Cd2Zn2S3Se in Amm2, neutral Zn vacancy, 32-atom cell, from the pure elements
functional: SevenNet-0 (machine-learned potential)
defect formation enthalpy ΔHf: 2.99 eV

RuMnNbTi in P4mm, no. 99, vanadium atom occupying a manganese lattice site, site fraction 1/8
functional: hybrid DFT (HSE06)
electronic density of states near the Fermi level (within about 0.4 eV): 0.290 states/eV per atom